DFT results

gaseous YH(NEtMe)2, name: bis(ethylmethylamido)hydridoyttrium by ωB97X-D3(BJ) → Y-H distance (center to ligand) 2.033 Å, shortest Y-N distance (center to ligand) 2.133 Å, longest Y-N distance (center to ligand) 2.138 Å, smallest H-Y-N angle 117 degrees, largest H-Y-N angle 118 degrees, N-Y-N angle 125 degrees